Simulation summary

HfO$_{2}$ (hafnium oxide) (Pca2$_{1}$), In-on-Hf substitution ($\mathrm{In_{Hf}}$), defect charge 0, electron spin 1/2, point symmetry ~C1
functional: HSE06
remark: a lower, rearranged state exists; the electron may be partly the host's own
net spin on all the Hf atoms: -0.04 electrons
net spin on all the In atoms: 0.00 electrons
net spin on all the O atoms: 1.04 electrons